When the etch step (*Si)2(*SiF)Si• + CF3I(g) → (*Si)2(*SiF)SiI + CF3(g) (the dangling bond taking I from CF3I) on fluorine-passivated Si(100)-2×1 surface with one fluorine atom on each dimer atom (cell area 1.18 nm²) is calculated with r²SCAN+rVV10 (remark: this method missed its lab check on barriers; no saddle was found; semilocal DFT tends to lower or remove radicals' barriers), the activation barrier (from the start of the path) is 0.00 eV and the overall barrier (largest rise from any state to a later one, desorption included) is 0.14 eV.

We ran r²SCAN+rVV10 on adsorbed NH₃ on clean TiN(100) (intact molecule, surface coverage 0.86 nm^-2) (remark: this method missed its lab check; the program warned about an electronic state) and found that its adsorption energy (negative if bound) is -0.94 eV.

We ran r²SCAN on an O atom (bonded to 3 Zn; to 4 Zn without the defect; 1.61 Å from the defect) at an O vacancy holding one H (charge +1; as H on metal; the missing O was bonded to 4 Zn; nearest metals Zn at 2.1 Å, Zn at 2.3 Å, Zn at 2.4 Å, Zn at 2.6 Å and Zn at 3.3 Å) in amorphous In-Ga-Zn oxide (In:Ga:Zn = 1:1:4) (remark: not checked against measurements; a learned potential made the glass; includes a lasting rearrangement of the glass; without the cell's charged background, about 0.2 eV higher per unit of positive charge; with the core hole its sign may differ) and found that its initial-state O 1s binding-energy shift (relative to its element's mean in the defect-free film) is 0.13 eV and its initial-state O 1s binding-energy shift (relative to the same atom without the defect) is 0.47 eV.

We ran transition-state theory on rev-vdW-DF2//r²SCAN+rVV10 on tetrakis(dimethylamido)hafnium adsorbed on a full inhibitor layer of CF3COOH (bound by CF3COOH + NH2* → C2O2F3* + NH3; 3.4 per nm²), less one molecule per cell, on amorphous Si₃N₄, surface groups: 4.3 NH₂/nm² + 4.3 NH/nm² (surface cell area 1.16 nm², p = 10 Pa) (remark: not checked against measurements; one patch of a glass that a learned potential made; the slab has a lower form; with estimated vibrations) and found that its log10 of the equilibrium fractional coverage by the intact molecule, ignoring reactions (250 °C) is -9.7.

We ran DD-r²SCAN on a substitutional Cr impurity at the Ga site in monoclinic InGaZnO₄ (P2/m, monoclinic) (cation-ordered structure, lowest-energy configuration for each charge state) (remark: the supercell may bias an open shell's anisotropy; not checked against measurements) and found that its slope of the formation energy with tensile biaxial strain in the (001) plane (charge 0) is -43 meV/% and its slope of the formation energy with tensile strain under uniaxial stress along [100] (charge 0) is 19 meV/%.

We ran rev-vdW-DF2//r²SCAN+rVV10 on the reaction HCOOH → O2CH* + H* (by O-H scission) on bare W(110) (1.13 nm² cell) (remark: not checked against measurements) and found that its reaction energy (from the separated reactants to the adsorbed products) is -2.71 eV.

We ran CCSD(T)//ωB97X-D3(BJ) on gaseous NH2 (name: amino radical) and found that its adiabatic ionization energy is 11.13 eV.

When orthorhombic LuPdGa (Pnma, orthorhombic) (r2SCAN-relaxed structure, b < a < c) is calculated with HSE06 + Boltzmann transport with a constant mean free path (remark: the same calculation in r2SCAN missed its lab check; a component's sign depends on the scattering that is assumed; may not be converged; so anisotropic that a polycrystal's value can lie far from the mean), the ordinary weak-field Hall coefficient at 295 K (negative if electron-like) (field along a) is 1.44 ×10⁻¹⁰ m³/C, the ordinary weak-field Hall coefficient at 295 K (negative if electron-like) (field along b) is 0.067 ×10⁻¹⁰ m³/C, the ordinary weak-field Hall coefficient at 295 K (negative if electron-like) (field along c) is -0.334 ×10⁻¹⁰ m³/C and the ordinary weak-field Hall coefficient at 295 K (negative if electron-like) (averaged over directions) is 0.392 ×10⁻¹⁰ m³/C.

When the splitting of surface-bound Pt(CH₂) into one platinum adatom and adsorbed CH₂ on the silicon-terminated (011) face of PtSi (unit-cell edges b < a < c) is calculated with harmonic transition-state theory on r²SCAN+rVV10//rev-vdW-DF2 (remark: the same calculation in rev-vdW-DF2 missed its lab check on barriers; the saddle has no imaginary mode on a rigid slab), the log10 of the forward rate constant in s⁻¹ (200 °C) is 7.1, the log10 of the forward rate constant in s⁻¹ (300 °C) is 8.0, the log10 of the forward rate constant in s⁻¹ (400 °C) is 8.7 and the log10 of the backward rate constant in s⁻¹ (300 °C, per site at unit coverages) is 10.7.

We ran r²SCAN on the N_O defect in a-In-Ga-Zn-O with a cation ratio of In:Ga:Zn = 1:2:1 (charge -1, as a nitride ion, with N bonded to Ga at 1.90 Å, Ga at 1.93 Å, Zn at 2.02 Å, Ga at 2.20 Å) (remark: a learned potential made the glass) and found that its highest harmonic wavenumber of the defect's atoms, with the host held is 658 cm-1 and its Bader charge of that N is -1.57 e.

When a Ga atom (neighbours O at 1.89, 1.92, 2.02 and 2.04 Å; nearest metal Ga at 3.08 Å; 1.86 Å from the defect) with the most spin in its sphere at an O vacancy (charge +1; the missing O was bonded to 1 In and 2 Ga; nearest metals Ga at 1.9 Å, In at 2.2 Å, Ga at 2.4 Å, Ga at 3.4 Å and Ga at 3.7 Å) in amorphous In-Ga oxide (In:Ga = 1:5) is calculated with r²SCAN (remark: not checked against measurements; a learned potential made the glass; this method's Ga and In couplings were 30 to 70% too small in two measured radicals; the isotropic part lacks core polarization; this form is never the stable one in HSE06), the isotropic ⁶⁹Ga hyperfine coupling is 2022 MHz, the principal ⁶⁹Ga hyperfine value (smallest in size) is 1964 MHz, the principal ⁶⁹Ga hyperfine value (middle in size) is 1967 MHz and the principal ⁶⁹Ga hyperfine value (largest in size) is 2135 MHz.

When Zn and Zr co-doped wurtzite AlN (8.33% and 8.33% of cation sites, respectively) (stress-free, single Al₄₀Zn₄Zr₄N₄₈ special quasirandom structure, lowest-barrier path found without constraints for polarization reversal in 48 formula units) is calculated with DFT-LDA (remark: not checked against measurements), the switching barrier is 84.6 meV per formula unit.

When a free pair of neutral rubidium and ruthenium atoms (different orbitals for different spins, lowest state found) is calculated with scalar-relativistic PBE0 (remark: unlike r2SCAN's), the net number of unpaired spins (0.35 Å apart) is 3 and the net number of unpaired spins (2.2 Å apart) is 1.

We ran r²SCAN+rVV10 on In ad-cluster of 6 atoms on Ru(0001) (minimum-energy surface-parallel geometry) and found that its shortest In-In distance within the cluster is 2.99 Å, its shortest distance to a surface Ru atom is 2.67 Å, its net Bader charge on the cluster is 1.32 e, its net Hirshfeld spin moment on the cluster is 0.0 μB and its adhesion energy against the free cluster frozen in this shape (positive if bound) is 13.81 eV.

When the wet-etch step in which aqueous H₃PO₄ cleaves the Si-H bond on silicon (modeled as the cluster SiH(SiH₃)₂-H) (3 additional explicit water molecules, 1 M etchant, direct pathway without adduct formation) is calculated with r²SCAN-D4/SMD//B3LYP-D4 (remark: this method missed its lab check; the change with temperature is unreliable), the log10 of the Eyring rate per bond in s⁻¹ (80 °C, 1 mol/L of etchant) is -3.4 and the log10 of the Eyring rate per bond in s⁻¹ (160 °C, 1 mol/L of etchant) is -2.1.

When an O atom (neighbours Ga at 1.83 Å (which has 4 O), Ga at 1.84 Å (3 O), Zn at 1.96 Å (4 O); 2.39 Å from the defect) at an O vacancy (charge +1; the missing O was bonded to 2 In and 1 Ga; nearest metals Ga at 1.6 Å, In at 2.5 Å, In at 2.6 Å, Zn at 2.9 Å and Ga at 2.9 Å) in amorphous indium gallium zinc oxide with an atomic ratio of In:Ga:Zn = 2:3:1 is calculated with LAK on r²SCAN geometries (remark: not checked against measurements; a learned potential made the glass; this form is never the stable one in HSE06), the isotropic ¹⁷O hyperfine coupling is -90.0 MHz, the principal ¹⁷O hyperfine value (smallest in size) is -81.0 MHz, the principal ¹⁷O hyperfine value (middle in size) is -82.0 MHz and the principal ¹⁷O hyperfine value (largest in size) is -108 MHz.

We ran r²SCAN ΔSCF on a native O interstitial in sapphire (Al₂O₃) (charge 0, atom: O with 1 O at 1.47 Å and 2 Al at 1.84 to 1.92 Å, part of the defect) (remark: such values missed their lab check) and found that its core-level O 1s binding-energy shift (relative to the perfect crystal) is 1.41 eV, its initial-state part of the O 1s shift (relative to the perfect crystal) is 1.66 eV and its final-state (screening) part of the O 1s shift (relative to the perfect crystal) is -0.25 eV.

When the reaction SiH4(g) + H* → SiH3* + H2(g) (exchange with a surface group; the molecule's Si atom gives one of its own H atoms to the leaving group, and takes the surface's) at a surface Si atom on H-passivated Si(001)-(2×1) with one Ge atom immediately below the reaction site (2.36 nm² supercell) is calculated with ωB97M-V//r²SCAN+rVV10 with a CCSD(T) cluster correction (remark: not checked against measurements), the adsorption energy before reaction (negative if bound) is -0.27 eV, the reaction energy (from the separated reactants to the separated products) is -0.14 eV, the reaction energy (from the separated reactants to the adsorbed products, before desorption) is -0.18 eV and the desorption energy of the gaseous product is 0.04 eV.

We ran GGA-PBEsol on perovskite BaTiO₃ (1 V_Ba + 2 H_i, 8-f.u. supercell) (stress-free P1 cell, most stable ordering found, pseudocubic frame with a ≤ b ≤ c) (remark: the same calculation in r2SCAN+rVV10 missed its lab check; the cell is polar, so this may be a frozen ferroelectric's response) and found that its soft-mode frequency along a is 78 cm-1, its soft-mode frequency along b is 309 cm-1, its soft-mode frequency along c is 264 cm-1, its soft-mode share of the ionic permittivity along a is 0.26, its soft-mode share of the ionic permittivity along b is 0.10 and its soft-mode share of the ionic permittivity along c is 0.13.

We ran r²SCAN on a Zn atom (bonded to 4 O at 1.89 to 2.11 Å) in amorphous In-Ga-Zn oxide (In:Ga:Zn = 3:1:2) (defect-free, quenched sample 4) (remark: such values missed their lab check; a learned potential made the glass) and found that its quadrupole coupling C_Q of ⁶⁷Zn is 29.2 MHz and its field-gradient asymmetry η is 0.60.

When an ordered monolayer of the phosphonic acid C11H25O3P (R-PO(OH)2 → RPO3H* + ½ H2, R = undecyl) on clean Co(0001) is calculated with BEEF-vdW on rev-vdW-DF2 geometries (remark: not checked against measurements; a small difference, which magnifies errors), the reaction energy per added molecule (on going from 3.17 to 3.81 per nm², negative if favourable) is -0.1 eV and the reaction energy per added molecule (on going from 3.81 to 4.76 per nm², negative if favourable) is -3.4 eV.

When the reaction OH* + AcOH → OAc* + H2O (AcOH = acetic acid) on methylated a-SiO₂ (SiOCH model) with 2.8 Si-CH₃ and 1.4 OH per nm² (surface cell area 1.45 nm², p = 10 Pa) is calculated with transition-state theory on rev-vdW-DF2//r²SCAN+rVV10 (remark: not checked against measurements; a lower, reacted state exists; one patch of a glass that a learned potential made; the slab may have a lower form), the Arrhenius activation energy of desorption of the gaseous product (250 °C) is 0.25 eV and the log10 of the rate constant of desorption of the gaseous product in s⁻¹ (250 °C) is 12.7.

When a Zn atom (bonded to 5 O at 1.96 to 2.16 Å) in amorphous indium gallium zinc oxide with an atomic ratio of In:Ga:Zn = 4:2:3 (melt-quench model no. 4, without defects) is calculated with LAK on r²SCAN geometries (remark: such values missed their lab check; a learned potential made the glass), the quadrupole coupling C_Q of ⁶⁷Zn is -24.6 MHz.

When a F interstitial defect in AlSb (at the chemical-potential limit giving the lowest formation energy, Δμ(F) = -5.06 eV (elemental reference)) is calculated with r²SCAN+rVV10 with HSE06 band edges (remark: a lower state may be missing; not checked against measurements), the formation energy with Fermi level at valence band top (charge +1) is 1.96 eV, the formation energy with Fermi level at valence band top (charge -1) is 2.50 eV and the formation energy with Fermi level in mid gap is 1.62 eV.

When monoclinic CuAl(100) (C2/m, monoclinic) (outer planes as cut: AlCu/Cu/Al/Al at depths of 0.0/1.1/1.2/1.5 Å, axes: 12.1 × 4.1 × 6.9 Å) is calculated with r²SCAN+rVV10//rev-vdW-DF2 (remark: not checked against measurements), the work function is 4.4 eV.

We ran r²SCAN with semicore states on an In atom (bonded to 5 O at 2.07 to 2.23 Å) in amorphous In-Zn-O with In:Zn = 5:1 (melt-quench model no. 1, without defects) (remark: such values missed their lab check, which had only other elements; a learned potential made the glass) and found that its quadrupole coupling C_Q of ¹¹⁵In is 180 MHz.

When 1H-MoS₂ monolayer, free-standing, with two side-by-side S vacancies in the upper S plane and one Rh atom (adsorption minimum, atom coming from beneath the sheet) is calculated with r²SCAN+rVV10, the Bader charge of Rh is 0.30 e, the Hirshfeld moment of Rh is 0.69 μB, the net spin moment is 1 μB, the shortest Rh-S distance is 2.24 Å and the shortest Rh-Mo distance is 2.70 Å.

We ran DFT-LDA on Mg and Sn co-doped wurtzite AlN (8.33% and 8.33% of cation sites, respectively) (fully relaxed, single Al₄₀Mg₄Sn₄N₄₈ SQS, single domain) (remark: not checked against measurements) and found that its piezoelectric constant e33 is 1.76 C/m², its piezoelectric constant e31 is -0.70 C/m², its piezoelectric constant e15 is -0.40 C/m² and its piezoelectric constant e31,f of a clamped film is -1.30 C/m².

We ran r²SCAN+rVV10 on a single In atom adsorbed on clean orthorhombic NiSi(010) (Pnma axes, b shortest) (adsorbed without reacting with the surface) (remark: this method missed its lab check; the thin slab distorts; the surface is metastable, as it has a lower form) and found that its binding energy against the free atom (positive if bound) is 3.46 eV.

When sphalerite-structure Ga₀.₇₅Sc₀.₂₅N:Y (4.17 at.% of cations) (zero stress, one Ga₃₄Sc₁₂Y₂N₄₈ special quasirandom structure (SQS)) is calculated with HSE06 on r²SCAN+rVV10 geometries (remark: not checked against measurements), the highest filled level relative to the wurtzite phase's (aligned at the anions) is -0.11 eV and the lowest empty level relative to the wurtzite phase's (aligned at the anions) is -0.21 eV.

We ran r²SCAN on an In atom (bonded to 5 O; 2.74 Å from the defect) at an O vacancy holding one H (charge +1; as H on metal; the missing O was bonded to 1 In, 1 Ga and 1 Zn; nearest metals Zn at 1.8 Å, Ga at 2.0 Å, In at 2.7 Å, Zn at 3.3 Å and Zn at 3.4 Å) in amorphous indium gallium zinc oxide with an atomic ratio of In:Ga:Zn = 5:1:6 (remark: such values missed their lab check, which had only other elements; a learned potential made the glass) and found that its quadrupole coupling C_Q of ¹¹⁵In is 244 MHz and its field-gradient asymmetry η is 0.56.

When the second intermediate in the aqueous cleavage of the Si-O bond of SiF3-OB(OH)3⁻ (a cluster model of borosilicate glass) by HF with H3O⁺ (3 further explicit waters, etchant at 1 mol/L, its parts already together, associative path; at this point: adduct) is calculated with B3LYP-D4/C-PCM, the Si-O distance (bond to the leaving group) is 1.691 Å.